* S4Sc5Si(110) (space group I4/m), slab thickness = 17.5 Å: DFT-LDA (remark: doubtful: it includes the strain energy of another functional's geometry) surface energy 1.11 J/m2